Computed values

Q: What does r²SCAN give for cubic CuIn5Se8 in F-43m, No. 216?
A: The crystallographic density D_x is 5.90 g/cm³, the formation energy with respect to competing phases is 19 meV per atom and the E_coh is 3.22 eV atom⁻¹.

Q: What does r²SCAN give for tetragonal PdAuBe in P4mm, No. 99?
A: The crystallographic density D_x is 13.01 g/cm³, the E_coh is 4.10 eV atom⁻¹ and the D(E_F) is 0.312 per eV per atom.

Task: estimate the r2SCAN+rVV10 result for ZrTiSb in P4/nmm.
Answer: crystallographic density D_x 7.09 g/cm³, E_coh 5.31 eV atom⁻¹ and D(E_F) 0.646 per eV per atom

Task: estimate the r²SCAN result for CsLi4Cl5 in Cmmm.
Answer: crystallographic density D_x 2.51 g/cm³, formation energy with respect to competing phases 22 meV per atom and E_coh 3.44 eV atom⁻¹

Q: What does r2SCAN+rVV10 give for trigonal BaMg2IrH8 in P-3m1, No. 164?
A: The crystallographic density D_x is 4.83 g/cm³, the formation energy with respect to competing phases is 36 meV per atom, the E_coh is 3.15 eV atom⁻¹ and the D(E_F) is 0.13 per eV per atom.

Q: What does PBE give for cubic Laves phase LaRh2?
A: The crystallographic density D_x is 10.04 g/cm³, the formation energy with respect to competing phases is -100 meV per atom, the E_coh is 5.91 eV atom⁻¹ and the D(E_F) is 0.45 per eV per atom.

Task: estimate the r²SCAN result for tetragonal CsPt4Ge4 in I4/m, No. 87.
Answer: crystallographic density D_x 10.78 g/cm³, formation energy with respect to competing phases 26 meV per atom, E_coh 4.79 eV atom⁻¹ and D(E_F) 0.15 per eV per atom

Q: What does r²SCAN give for B4N4Te3 in P2?
A: The crystallographic density D_x is 3.89 g/cm³, the formation energy with respect to competing phases is 32 meV per atom and the E_coh is 5.58 eV atom⁻¹.

Q: What does r²SCAN give for Ba3Ir2H12 in P-3m1?
A: The crystallographic density D_x is 5.81 g/cm³, the formation energy with respect to competing phases is -71 meV per atom and the E_coh is 3.52 eV atom⁻¹.

Q: What does optB86b-vdW give for AgAuCl4 in C2/c?
A: The crystallographic density D_x is 5.11 g/cm³ and the formation energy with respect to competing phases is -43 meV per atom.

Q: What does r2SCAN+rVV10 give for tetragonal Tl2CdSnTe4 in I-42m, No. 121?
A: The crystallographic density D_x is 7.31 g/cm³, the formation energy with respect to competing phases is -17 meV per atom and the E_coh is 2.82 eV atom⁻¹.

Q: What does r²SCAN give for orthorhombic PaBC in Cmcm, No. 63?
A: The crystallographic density D_x is 11.02 g/cm³, the formation energy with respect to competing phases is -60 meV per atom, the E_coh is 7.44 eV atom⁻¹ and the D(E_F) is 0.38 per eV per atom.

Task: estimate the r2SCAN+rVV10 result for LaAlH6 in R-3m.
Answer: crystallographic density D_x 3.73 g/cm³, formation energy with respect to competing phases -52 meV per atom and E_coh 3.19 eV atom⁻¹

Q: What does r²SCAN give for La2NiH6 in Fm-3m?
A: The crystallographic density D_x is 5.73 g/cm³, the E_coh is 3.49 eV atom⁻¹ and the D(E_F) is 0.091 per eV per atom.

Q: What does r2SCAN+rVV10 give for rhombohedral Ba2Ga2Se in R-3m, No. 166?
A: The crystallographic density D_x is 5.23 g/cm³, the formation energy with respect to competing phases is 29 meV per atom, the E_coh is 3.92 eV atom⁻¹ and the D(E_F) is 0.31 per eV per atom.

Q: What does r2SCAN+rVV10 give for Bi2In2Te3Se2 in R-3m?
A: The crystallographic density D_x is 6.71 g/cm³, the formation energy with respect to competing phases is 29 meV per atom and the E_coh is 3.00 eV atom⁻¹.

Q: What does r²SCAN give for orthorhombic ScIrAl in Cmcm, No. 63?
A: The crystallographic density D_x is 8.52 g/cm³, the E_coh is 5.90 eV atom⁻¹ and the D(E_F) is 0.595 per eV per atom.

Task: estimate the r²SCAN result for Mo3Zn2C in P4132.
Answer: crystallographic density D_x 9.05 g/cm³, formation energy with respect to competing phases 28 meV per atom, E_coh 4.65 eV atom⁻¹ and D(E_F) 0.26 per eV per atom

Task: estimate the r2SCAN+rVV10 result for rhombohedral InZr2NS2 in R-3m, No. 166.
Answer: crystallographic density D_x 5.45 g/cm³, formation energy with respect to competing phases 93 meV per atom, E_coh 5.80 eV atom⁻¹ and D(E_F) 0.28 per eV per atom

Task: estimate the r²SCAN result for spodumene (LiAlSi2O6).
Answer: crystallographic density D_x 3.17 g/cm³ and E_coh 6.18 eV atom⁻¹
When it is measured, the density is 3.18 g/cm³ (spodumene, single crystal).

Q: What does r²SCAN give for cubic LiYPtGe in F-43m, No. 216?
A: The crystallographic density D_x is 8.91 g/cm³, the formation energy with respect to competing phases is 197 meV per atom, the E_coh is 4.59 eV atom⁻¹ and the D(E_F) is 0.03 per eV per atom.

Task: estimate the r²SCAN result for α-SrUO4.
Answer: crystallographic density D_x 7.86 g/cm³, formation energy with respect to competing phases -64 meV per atom and E_coh 6.55 eV atom⁻¹

Task: estimate the r²SCAN result for orthorhombic CaB2C2 in Pbcn, No. 60.
Answer: crystallographic density D_x 2.54 g/cm³, formation energy with respect to competing phases 55 meV per atom and E_coh 6.32 eV atom⁻¹

Task: estimate the r²SCAN result for Hg3SnF6 in P21/c.
Answer: crystallographic density D_x 6.92 g/cm³, formation energy with respect to competing phases 22 meV per atom and E_coh 2.91 eV atom⁻¹

Q: What does r²SCAN give for Li2Sb in P-62c?
A: The crystallographic density D_x is 3.79 g/cm³, the formation energy with respect to competing phases is -5 meV per atom, the E_coh is 2.57 eV atom⁻¹ and the D(E_F) is 0.16 per eV per atom.
In the lab, it shows a density of 3.79 g/cm³ (Mg2Ga type, directly measured density).

Q: What does r²SCAN give for NdBi2O4I in P4/mmm?
A: The crystallographic density D_x is 8.11 g/cm³ and the formation energy with respect to competing phases is -74 meV per atom.

Q: What does r²SCAN give for Zr5Ge3C in P63/mcm?
A: The crystallographic density D_x is 7.11 g/cm³, the formation energy with respect to competing phases is -13 meV per atom, the E_coh is 6.26 eV atom⁻¹ and the D(E_F) is 0.58 per eV per atom.

Task: estimate the r2SCAN+rVV10 result for Pb2IBr2Cl in Pmc21.
Answer: crystallographic density D_x 6.62 g/cm³, formation energy with respect to competing phases 14 meV per atom and E_coh 3.06 eV atom⁻¹

Q: What does r²SCAN give for Na2Hg2SnSb in P-6m2?
A: The crystallographic density D_x is 7.45 g/cm³, the formation energy with respect to competing phases is 82 meV per atom, the E_coh is 1.70 eV atom⁻¹ and the D(E_F) is 0.35 per eV per atom.

Q: What does r2SCAN+rVV10 give for CsHfIO6 in Imma?
A: The crystallographic density D_x is 6.25 g/cm³, the formation energy with respect to competing phases is 50 meV per atom and the E_coh is 4.74 eV atom⁻¹.

Task: estimate the optB88-vdW result for monoclinic GeBrCl in Pc, No. 7.
Answer: crystallographic density D_x 3.65 g/cm³

Task: estimate the r²SCAN result for La2CeO5 in R-3m.
Answer: crystallographic density D_x 6.76 g/cm³, formation energy with respect to competing phases 10 meV per atom and E_coh 6.94 eV atom⁻¹